Simulation summary

formula & symmetry & system & functional & atomic volume [Å³/atom] \\
\hline
AlBNSb & P3m1 & - & PBEsol & 14.7 \\
MnCo7 & Fm-3m & -1% biaxial strain in the (110) plane & SevenNet-l3i5 (machine-learned potential) & 10.2 \\